Calculated properties

DD-RSH-CAM gives Br substituting for S in 2H-MoS₂ (remark: this method missed its lab check on levels) a zero phonon line (hole capture at charge 0) of 0.86 eV, a relaxation energy (hole capture at charge 0) of 0.20 eV, a mean phonon energy (hole capture at charge 0) of 27 meV, a lower bound on the Huang Rhys factor (hole capture at charge 0) of 7.4, a classical barrier to nonradiative capture (hole capture at charge 0) of 0.54 eV and an emission peak if radiative (hole capture at charge 0) of 0.66 eV. r2SCAN-D4/SMD//B3LYP-D4 gives aqueous-phase scission of the silicon–nitrogen bond in Si(OH)₃-NHSi(CH₃)₃ (a molecular model for SiCN) by the F⁻ ion (3 further explicit waters, etchant at 1 mol/L, an alternative to the lowest path found, associative path) (remark: this method missed its lab check; ωB97M-V's Si-N barriers are far below those from measured etch rates) a Gibbs energy barrier at 25 °C (largest rise from the reactants or any minimum reached first) of 71.2 kJ/mol. HSE06 predicts that interstitial H in amorphous In-Ga-Zn oxide (In:Ga:Zn = 2:1:2) (161-atom sample no. 6) (remark: a learned potential made the glass; the activation energy is too high, to judge by measurements) has a long-range migration barrier from the deepest site (charge +1) of 1.44 eV. harmonic transition-state theory on r2SCAN+rVV10//rev-vdW-DF2 gives the reaction Ni(tmeda)(CH3)Cl* + H* → Ni(tmeda)Cl* + CH4* on Al/Ni-terminated NiAl(110) (tmeda: tetramethylethylenediamine) (remark: the same calculation in rev-vdW-DF2 missed its lab check on barriers; a bond is so stretched that an adsorbate may be little more than its pieces; a lower minimum lies just before the saddle) a log10 of the forward rate constant in s⁻¹ (200 °C, per site at unit coverages) of 11.1, a log10 of the forward rate constant in s⁻¹ (300 °C, per site at unit coverages) of 11.3 and a log10 of the forward rate constant in s⁻¹ (400 °C, per site at unit coverages) of 11.5.